Calculated properties

When an isolated Ru adatom on Cu(100) with 25% Pb in the top layer is calculated with r²SCAN+rVV10 (remark: the added element's arrangement is assumed), the minimum adatom–Cu distance at the TS of the lowest-barrier hop is 2.33 Å, the transition-state height above the clean surface's topmost atom, for the lowest-barrier hop is 1.10 Å, the Bader charge at the saddle point of the lowest-barrier hop is -0.07 e and the Hirshfeld spin moment (absolute value) of the diffusing adatom at the top of the lowest hopping barrier is 2.19 Bohr magnetons.
When Ir/Cu(2 ML)/Ir(111) with the overlayer pseudomorphic, single adatom is calculated with r²SCAN+rVV10 (remark: the added element's arrangement is assumed), the minimum adatom–Cu distance at the TS of the lowest-barrier hop is 2.35 Å, the transition-state height above the clean surface's topmost atom, for the lowest-barrier hop is 1.52 Å, the Bader charge at the saddle point of the lowest-barrier hop is -0.46 e and the Hirshfeld spin moment (absolute value) of the diffusing adatom at the top of the lowest hopping barrier is 1.02 Bohr magnetons.